| Crystal | Symmetry | Functional | Mean Bader basin volume (K) [Å³] | Mean Bader basin volume (Li) [Å³] | Mean Bader basin volume (In) [Å³] | Mean Bader basin volume (Br) [Å³] |
|---|---|---|---|---|---|---|
| KLiInBr3 | P2_1/m | r2SCAN+rVV10 | 21.5 | 3.8 | 34.0 | 41.6 |